Q: What does r2SCAN give for PdY (Cmcm)?
A: The rms displacement u_rms of Y along [100] at T = 298 K is 0.091 Å, the RMS atomic displacement (Y, b axis, 298 K) is 0.089 Å, the 298 K rms displacement ⟨u_c²⟩^(1/2) of yttrium atoms is 0.098 Å, the rms displacement u_rms of Pd along [100] at T = 298 K is 0.120 Å, the RMS atomic displacement (Pd, b axis, 298 K) is 0.099 Å and the 298 K rms displacement ⟨u_c²⟩^(1/2) of palladium atoms is 0.094 Å.

Q: What does r2SCAN give for MnTaP (Pnma)?
A: The rms displacement u_rms of Ta along [100] at T = 298 K is 0.056 Å, the RMS atomic displacement (Ta, b axis, 298 K) is 0.061 Å, the 298 K rms displacement ⟨u_c²⟩^(1/2) of tantalum atoms is 0.056 Å, the rms displacement u_rms of Mn along [100] at T = 298 K is 0.058 Å, the RMS atomic displacement (Mn, b axis, 298 K) is 0.065 Å and the 298 K rms displacement ⟨u_c²⟩^(1/2) of manganese atoms is 0.057 Å.

Task: estimate the r²SCAN+rVV10 result for AuBa2Se (Pmmn).
Answer: rms displacement u_rms of Se along [100] at T = 298 K 0.119 Å, RMS atomic displacement (Se, b axis, 298 K) 0.118 Å and 298 K rms displacement ⟨u_c²⟩^(1/2) of selenium atoms 0.121 Å

Task: estimate the r2SCAN result for ErSeO3Cl (Pnma).
Answer: rms displacement u_rms of Er along [100] at T = 298 K 0.099 Å, RMS atomic displacement (Er, b axis, 298 K) 0.077 Å, 298 K rms displacement ⟨u_c²⟩^(1/2) of erbium atoms 0.081 Å, rms displacement u_rms of Se along [100] at T = 298 K 0.094 Å, RMS atomic displacement (Se, b axis, 298 K) 0.095 Å and 298 K rms displacement ⟨u_c²⟩^(1/2) of selenium atoms 0.096 Å

Q: What does r2SCAN give for La4SiO8 (Pnma)?
A: The rms displacement u_rms of O along [100] at T = 298 K is 0.100 Å, the RMS atomic displacement (O, b axis, 298 K) is 0.089 Å and the 298 K rms displacement ⟨u_c²⟩^(1/2) of oxygen atoms is 0.091 Å.

Q: What does r2SCAN give for BaAl4O7 (Pmn21)?
A: The rms displacement u_rms of Ba along [100] at T = 298 K is 0.114 Å, the RMS atomic displacement (Ba, b axis, 298 K) is 0.129 Å, the 298 K rms displacement ⟨u_c²⟩^(1/2) of barium atoms is 0.108 Å, the rms displacement u_rms of Al along [100] at T = 298 K is 0.074 Å, the RMS atomic displacement (Al, b axis, 298 K) is 0.078 Å and the 298 K rms displacement ⟨u_c²⟩^(1/2) of aluminum atoms is 0.074 Å.

Q: What does r²SCAN+rVV10 give for PdK2Se2 (Immm)?
A: The rms displacement u_rms of K along [100] at T = 298 K is 0.140 Å, the RMS atomic displacement (K, b axis, 298 K) is 0.145 Å, the 298 K rms displacement ⟨u_c²⟩^(1/2) of potassium atoms is 0.134 Å, the rms displacement u_rms of Pd along [100] at T = 298 K is 0.083 Å, the RMS atomic displacement (Pd, b axis, 298 K) is 0.095 Å and the 298 K rms displacement ⟨u_c²⟩^(1/2) of palladium atoms is 0.117 Å.

Task: estimate the r2SCAN result for EuZnSbF (P4/nmm).
Answer: 298 K rms displacement ⟨u_c²⟩^(1/2) of fluorine atoms 0.120 Å and root mean square atomic displacement (F, ⊥ c, 298 K) 0.114 Å

Q: What does r²SCAN+rVV10 give for NH4Al(CO3)(OH)2 (Pnma)?
A: The rms displacement u_rms of O along [100] at T = 298 K is 0.094 Å, the RMS atomic displacement (O, b axis, 298 K) is 0.140 Å and the 298 K rms displacement ⟨u_c²⟩^(1/2) of oxygen atoms is 0.093 Å.

Q: What does r2SCAN give for TiSc2O5 (Pnma)?
A: The rms displacement u_rms of O along [100] at T = 298 K is 0.088 Å, the RMS atomic displacement (O, b axis, 298 K) is 0.089 Å and the 298 K rms displacement ⟨u_c²⟩^(1/2) of oxygen atoms is 0.100 Å.

Task: estimate the r²SCAN+U result for Ba3NiSn2O9 (P-3m1).
Answer: 298 K rms displacement ⟨u_c²⟩^(1/2) of oxygen atoms 0.090 Å and root mean square atomic displacement (O, ⊥ c, 298 K) 0.091 Å

Q: What does r2SCAN give for RuAlBiO6 (P42nm)?
A: The 298 K rms displacement ⟨u_c²⟩^(1/2) of oxygen atoms is 0.064 Å and the root mean square atomic displacement (O, ⊥ c, 298 K) is 0.077 Å.

Q: What does r²SCAN+U give for FeMg2AsO6 (R3)?
A: The 298 K rms displacement ⟨u_c²⟩^(1/2) of oxygen atoms is 0.070 Å and the root mean square atomic displacement (O, ⊥ c, 298 K) is 0.066 Å.

Q: What does r2SCAN give for YKP2O7 (P21/c)?
A: The rms displacement u_rms of P along [100] at T = 298 K is 0.099 Å, the RMS atomic displacement (P, b axis, 298 K) is 0.091 Å, the 298 K rms displacement ⟨u_c²⟩^(1/2) of phosphorus atoms is 0.098 Å, the rms displacement u_rms of O along [100] at T = 298 K is 0.130 Å, the RMS atomic displacement (O, b axis, 298 K) is 0.129 Å and the 298 K rms displacement ⟨u_c²⟩^(1/2) of oxygen atoms is 0.139 Å.

Q: What does r2SCAN give for AlTlF4 (C2/c)?
A: The rms displacement u_rms of Tl along [100] at T = 298 K is 0.177 Å, the RMS atomic displacement (Tl, b axis, 298 K) is 0.148 Å, the 298 K rms displacement ⟨u_c²⟩^(1/2) of thallium atoms is 0.178 Å, the rms displacement u_rms of Al along [100] at T = 298 K is 0.087 Å, the RMS atomic displacement (Al, b axis, 298 K) is 0.072 Å and the 298 K rms displacement ⟨u_c²⟩^(1/2) of aluminum atoms is 0.074 Å.

Q: What does r2SCAN give for CaLaO4B (Pnma)?
A: The rms displacement u_rms of B along [100] at T = 298 K is 0.079 Å, the RMS atomic displacement (B, b axis, 298 K) is 0.091 Å, the 298 K rms displacement ⟨u_c²⟩^(1/2) of boron atoms is 0.078 Å, the rms displacement u_rms of O along [100] at T = 298 K is 0.087 Å, the RMS atomic displacement (O, b axis, 298 K) is 0.116 Å and the 298 K rms displacement ⟨u_c²⟩^(1/2) of oxygen atoms is 0.087 Å.